Calculated properties

Compound & Case & Method & Closest O···Ti contact, O of the molecule to Ti of the surface [angstrom] & Precursor Ru height above the top non-hydrogen atom of the undisturbed layer [angstrom] & net charge of the adsorbed molecule by Bader charge analysis [e] \\
\hline
clean TiN (100) facet & tricarbonyl(trimethylenemethane)ruthenium adsorbed on a full inhibitor layer of HCOOH (bound by HCOOH → CHO2* + ½ H2; 5.6 per nm²), less one molecule per cell,, 1.78 nm² cell & r²SCAN+rVV10 & 2.25 & 2.5 & -0.02 \\